DFT results

Q: What does DFT-r2SCAN give for a F_i-C_O pair in alpha-quartz SiO2 (charge +1, C1 symmetry, atom: the defect's C, with 1 F and 2 Si as neighbours)?
A: The highest local vibrational mode (LVM) frequency with only this atom allowed to move is 1080 cm-1, the ν̃_E (intermediate-stiffness axis, all other atoms fixed) is 881 cm-1 and the lowest vibrational wavenumber from the single-atom partial Hessian (all other atoms frozen) is 499 cm-1.

Q: What does DFT-r2SCAN give for a Zn_Si-B_Si pair in diamond cubic Si (charge -1, C3v symmetry, atom: the defect's B, with 3 Si as neighbours)?
A: The highest local vibrational mode (LVM) frequency with only this atom allowed to move is 620 cm-1, the ν̃_E (intermediate-stiffness axis, all other atoms fixed) is 618 cm-1 and the lowest vibrational wavenumber from the single-atom partial Hessian (all other atoms frozen) is 340 cm-1.

Task: estimate the RPBE at r2SCAN's lattice result for the point defect Al_C in 4H-SiC (4H polytype, charge +4, Cs symmetry, atom: the defect's Al, with 3 C and 5 Si as neighbours).
Answer: Einstein frequency along the stiffest axis (all other atoms fixed, 96-site supercell, single k-point) 450 cm-1

Q: What does DFT-r2SCAN give for a P_Si-C_N pair in beta-Si3N4 (charge 0, C1 symmetry, atom: the defect's C, with 1 P and 2 Si as neighbours)?
A: The highest local vibrational mode (LVM) frequency with only this atom allowed to move is 1061 cm-1, the ν̃_E (intermediate-stiffness axis, all other atoms fixed) is 952 cm-1 and the lowest vibrational wavenumber from the single-atom partial Hessian (all other atoms frozen) is 423 cm-1.

Q: What does DFT-r2SCAN give for a N_i-H_i pair in monoclinic HfO2 (charge +2, C1 symmetry, atom: the defect's H, with 1 N and 2 Hf as neighbours) (remark: the structure may be metastable in r2SCAN)?
A: The highest local vibrational mode (LVM) frequency with only this atom allowed to move is 3133 cm-1, the ν̃_E (intermediate-stiffness axis, all other atoms fixed) is 1352 cm-1 and the lowest vibrational wavenumber from the single-atom partial Hessian (all other atoms frozen) is 1270 cm-1.